Computed values

| compound | space group | functional | remark | result |
|---|---|---|---|---|
| Ca10(AsO4)6S | P-3 | r2SCAN | - | rate of change of the band gap with pressure 57.7 meV/GPa; calculated volumetric deformation potential of the energy gap -4.78 eV; calculated slope of the minimum direct gap vs. ln(V/V0) -4.83 eV; bulk modulus (K) 82.9 GPa |
| tetragonal In1 Ni6 V1 | P4/mmm, No. 123 | r2SCAN | metallic, and in good metals electrons carry most of the heat | B/G 2.10; longitudinal acoustic velocity 6.01 km/s; sound velocity vT (shear mode) 3.25 km/s; average acoustic velocity 3.62 km/s; Debye temperature θD 475 K; glass limit of κ_lat 1.4 W/mK |
| tetragonal Al2 Cu1 Ti1 | P4/mmm, No. 123 | r2SCAN | - | abs(CQ) for Cu 18.5 MHz; maximum copper nuclear quadrupole resonance (NQR) frequency 9.27 MHz; Al-site Vzz 2.24 ×10²¹ V/m²; Al-site field-gradient asymmetry parameter 0.03; abs(CQ) for Al 7.94 MHz; maximum aluminum nuclear quadrupole resonance (NQR) frequency 2.38 MHz |
| tetragonal Al16 Co3 Zr4 | P4/mmm, No. 123 | r2SCAN | - | volume-normalized absorption cross section of a small nanosphere in water (400–700 nm) 14 μm²/μm³; volume-normalized absorption cross section of a small nanosphere in water (700–1350 nm) 4.6 μm²/μm³ |
| triclinic C₆H₁₀N₄O₄ | P1̄, No. 2 | r2SCAN+rVV10 | - | bulk elastic modulus 18 GPa |
| monoclinic F2 Na1 O2 Sb1 | P2₁/c, No. 14 | r2SCAN | - | 5s-projected electron count per Sb site in the occupied bands 0.7; Sb 5s-band center vs. VBM (occupied states) -7.96 eV; 5p-projected electron count per Sb site in the occupied bands 1.0; Sb 5p-band center vs. VBM (occupied states) -4.46 eV; 2p-projected electron count per O site in the occupied bands 5.1; O 2p-band center vs. VBM (occupied states) -1.66 eV |
| Sr3Sb4S9 | Pna21 | r2SCAN+rVV10 | - | bulk elastic modulus 37 GPa |
| orthorhombic Ni3 Rb2 S4 | Fmmm, No. 69 | r2SCAN | - | distance to the convex hull 0.0 meV atom⁻¹; cohesive energy Ec 3.91 eV atom⁻¹; D_calc 3.93 g/cm3 |
| Ba2PdPt3Sn4 | P-4m2 | r2SCAN | - | calculated bandgap 0.00 eV |
| orthorhombic Ac1 Al1 Pd4 | Cmmm, No. 65 | r2SCAN | - | free-carrier plasma energy without interband screening 3.66 eV; minimum Drude plasma frequency over polarization directions 3.25 eV; ħω of the lowest plasmon 11.72 eV; localized surface plasmon resonance quality factor −ε1/ε2 at 633 nm 0.30; αs (opaque sample) 38 %; T_lum (film thickness 10 nm) 26 % |
| Gd3Lu13O24 | C2 | HSE06 | - | calculated bandgap 5.23 eV |
| tetragonal Ba1 Mg2 P2 | I4/mmm, No. 139 | r2SCAN | - | B/G 1.89; longitudinal acoustic velocity 4.91 km/s; sound velocity vT (shear mode) 2.73 km/s; average acoustic velocity 3.05 km/s; Debye temperature θD 314 K; glass limit of κ_lat 0.69 W/mK |
| tetragonal Fe2 Pt1 Rh1 | P4/mmm, No. 123 | r2SCAN | - | V/N 13.5 Å³ per atom |
| monoclinic Au3 Ga2 In1 | P2₁/m, No. 11 | r2SCAN | - | 4s-projected electron count per Ga site in the occupied bands 1.4; band center ε_4s − EF of occupied Ga states -6.38 eV; 4p-projected electron count per Ga site in the occupied bands 2.2; band center ε_4p − EF of occupied Ga states -3.88 eV |
| orthorhombic Mo1 Ti3 Zn2 | Cmmm, No. 65 | r2SCAN | - | free-carrier plasma energy without interband screening 2.56 eV; minimum Drude plasma frequency over polarization directions 2.20 eV; ħω of the lowest plasmon 15.07 eV; αs (opaque sample) 43 %; T_lum (film thickness 10 nm) 18 %; width of the energy range where the principal components of Re ε differ in sign 0.00 eV |
| Ti4AuIn3 | P4/mmm | r2SCAN | - | magnetization M 0.00 μB per atom |